Task: estimate the HSE06-D3(BJ)//r²SCAN+rVV10 result for the reaction Y* + 3 HCl(g) + 2 CO(g) → Y vacancy holding 3 H + YCl3(CO)2(g) at a top Y atom (originally bonded to 5 O) on pristine bixbyite Y2O3(111) surface (1.94 nm² surface cell) (remark: not checked against measurements).
Answer: overall reaction energy, normalised to the number of atoms removed -1.35 eV

Task: estimate the RPBE//r²SCAN+rVV10 result for the etch reaction ZrF4(s) + 2 Hhfac(g) → ZrF2(hfac)2(g) + 2 HF(g) of ZrF4(s) (C2/c) (remark: only r2SCAN+rVV10 has a lab check's verdict).
Answer: overall reaction energy, normalised to the number of atoms removed 0.80 eV

Task: estimate the HSE06-D3(BJ)//r²SCAN+rVV10 result for the reaction Hf* + 4 F* + Si(CH3)3(OCH3)(g) → Hf vacancy + HfF3(OCH3)(g) + SiF(CH3)3(g) at a top Hf atom (originally bonded to 6 F) on (100) HfF4 surface (1.52 nm² surface cell) (remark: r2SCAN+rVV10 missed its lab check on which materials etch).
Answer: overall reaction energy, normalised to the number of atoms removed 3.03 eV

Q: What does ωB97M-V//r²SCAN+rVV10 give for the reaction Al* + 3 F* + 2 HCOOH(g) → Al vacancy + AlF(HCOO)2(g) + 2 HF(g) at a top Al atom (originally bonded to 3 O and 3 F) on fluorinated α-Al2O3(0001) with 15.3 F/nm² (1.37 nm² surface cell) (remark: r2SCAN+rVV10 missed its lab check on which materials etch)?
A: The overall reaction energy, normalised to the number of atoms removed is 4.45 eV.

Q: What does r²SCAN+rVV10 give for the reaction Hf* + 4 Cl* + CO(g) → Hf vacancy + HfCl4(CO)(g) at a top Hf atom (originally bonded to 4 O and 3 Cl) on chlorinated monoclinic HfO2(-111), with 9.2 Cl per nm² (1.31 nm² cell) (remark: not checked against measurements; includes the strain of a crowded layer; may include a rearrangement of the surface)?
A: The overall reaction energy, normalised to the number of atoms removed is 1.18 eV.

Task: estimate the r²SCAN+rVV10 result for the reaction Al* + 3 F* + 2 PMe3(g) → Al vacancy + AlF3(PMe3)2(g) at a top Al atom (originally bonded to 5 F) on non-crystalline AlF3 (1.39 nm² surface cell) (remark: not checked against measurements; one site of one small amorphous model).
Answer: overall reaction energy, normalised to the number of atoms removed 2.06 eV

Q: What does HSE06-D3(BJ)//r²SCAN+rVV10 give for the reaction La* + 3 F* + 2 NH3(g) → La vacancy + LaF3(NH3)2(g) at a top La atom (originally bonded to 9 F) on (0001) LaF3 surface (1.33 nm² surface cell) (remark: not checked against measurements)?
A: The overall reaction energy, normalised to the number of atoms removed is 4.11 eV.

Q: What does HSE06-D3(BJ)//r²SCAN+rVV10 give for the reaction Zr* + 4 F* + HNMe2(g) → Zr vacancy + ZrF3(NMe2)(g) + HF(g) at a top Zr atom (originally bonded to 6 F) on β-ZrF4(-111) surface (1.80 nm² surface cell) (remark: r2SCAN+rVV10 missed its lab check on which materials etch)?
A: The overall reaction energy, normalised to the number of atoms removed is 3.48 eV.